{"formula": "thermal ALD of Mo on Mo(110) using CpMo(CO)3H followed by O₃", "case": "doses: 10 Pa for 2 s then 100 Pa for 10 s, with 5 s purges", "xc": "a mean-field microkinetic model on rev-vdW-DF2 (worse than guessing on published processes)", "remark": "this model missed its lab check; the model has no sink for the precursor's carbon, so any that stays limits growth; saturation is unsure, as dense layers rebuild the surface; rests on which adsorbates are assumed to crowd each other; the precursor may go on decomposing, so the real window may end far lower; the film may be impure", "lowest temperature of the ALD window (scanned from 50 to 400 °C) [°C]": 375}